Computed values

We ran B3LYP on YbOCl (space group R-3m) (-3% uniaxial strain along [11-20]) (remark: 4f levels left out) and found that its computed E_gap is 6.4 eV.

When Bi2Ir (space group C2/m, #12) is calculated with AM05, the computed E_gap is 0.0 eV. In the lab, Bi2Ir (phase not stated) shows a band gap of 0 eV (a metal, no gap).

We ran DFT (PBEsol) on Pb4Sn2Se5Te (space group P3m1) (at 6 GPa) and found that its computed E_gap is 0.0 eV.

We ran HSEsol on AgAl3Cu2In (space group Amm2, #38) and found that its computed E_gap is 0.0 eV.